Formula  Symmetry  Method  Remark  Maximum zone-center phonon frequency (no LO-TO splitting) [cm⁻¹]
Ba1 Bi2 S4  R-3m  r2SCAN+rVV10  without LO-TO splitting  267